First-principles data

We ran r²SCAN-D4//ωB97X-D3(BJ) on the gas-phase dissociative electron attachment e⁻ + ZnCpCl → ZnCl + Cp⁻ (remark: not checked against measurements) and found that its thermochemical threshold energy at 0 K is 1.06 eV.